formula & system & method & remark & result \\
\hline
4H-silicon carbide & vacancy–Mg defect pair (V$_\text{C}$–Mg$_\text{Si}$), polytype 4H, defect charge -2, positions: C (4-fold Si coordination, 1.88-1.90 Å) and Si (4-fold C coordination, 1.88-1.89 Å) & r2SCAN meta-GGA & the vacancy's electrons may be shared out unevenly & mean Bader charge on 4 Si atoms at 3.2 Å from the defect centre 2.74 e; mean Bader charge on 2 C atoms at 3.8 Å from the defect centre -2.73 e \\
clean NiSi(010) (Pnma setting, b the shortest axis) & surface Si atom (bonded to 4 Ni and Si, and to N of the adsorbate; 0.2 Å above the adsorbate-free surface's top heavy atom) beside reacted SiMe3(NHSiMe3) (split into C3H9Si (on Si) and C3H10NSi (on Si)), surface coverage 0.44 nm⁻² & r2SCAN on r2SCAN+rVV10 geometries & the thin slab distorts; the surface is metastable, as it has a lower form; other products may be lower & atoms-in-molecules (AIM) charge on Si in the ground state 1.07 e; Bader charge on Si in the core-hole state, including the charge of the hole 0.38 e \\
H-terminated Si(110) (one H per top-layer Si atom) & surface Si atom (bonded to H and 2 Si, and to O of the adsorbate; 1.4 Å above the adsorbate-free surface's top heavy atom) beside reacted RuO4 (split into HO3Ru (with H from the slab, on Si) and O (on Si)), surface coverage 0.80 nm⁻² & r2SCAN on r2SCAN+rVV10 geometries & other products may be lower & atoms-in-molecules (AIM) charge on Si in the ground state 1.89 e; Bader charge on Si in the core-hole state, including the charge of the hole 0.62 e \\
clean Si$_{0.5}$Ge$_{0.5}$(100)-p(2×2) with buckled dimers & Si atom (in Cl5Si2; bonded to 2 Cl and Si, and to Ge of the surface) of reacted Si2Cl6 (split into Cl5Si2 (on Ge) and Cl (on Si)), surface coverage 0.82 nm⁻² & r2SCAN on r2SCAN+rVV10 geometries & one random arrangement of the alloy; other products may be lower & atoms-in-molecules (AIM) charge on Si in the ground state 1.62 e; Bader charge on Si in the core-hole state, including the charge of the hole 0.61 e; change in adsorbate Bader electron population from the ground state to the core-hole state (overestimates electron transfer) 0.64 \\
bare β-Si3N4(0001) & Si atom (in Cl3Si; bonded to 3 Cl, and to Si of the surface) of the adsorbed product of the step SiCl3* → SiCl2* + Cl* (earlier: Si2Cl6 dissociates at its bond to SiCl3; SiCl3 = trichlorosilyl), coverage 0.67 per nm² & r2SCAN on r2SCAN+rVV10 geometries & the surface is metastable, as it has a lower form; the product may have lower forms & atoms-in-molecules (AIM) charge on Si in the ground state 2.12 e; Bader charge on Si in the core-hole state, including the charge of the hole 1.34 e; change in adsorbate Bader electron population from the ground state to the core-hole state (overestimates electron transfer) 0.75 \\
clean (001) face of TiSi$_{2}$ in the C54 structure & surface Si atom (bonded to 2 Si and 4 Ti, and to P of the adsorbate; 0.1 Å below the adsorbate-free surface's top heavy atom; one of 2 alike) beside reacted PCl3 (split into P (on Si and Ti) and 3 × Cl (on Ti)), surface coverage 0.64 nm⁻² & r2SCAN on r2SCAN+rVV10 geometries & the thin slab distorts; the surface is metastable, as it has a lower form; other products may be lower & atoms-in-molecules (AIM) charge on Si in the ground state 0.05 e; Bader charge on Si in the core-hole state, including the charge of the hole -0.92 e \\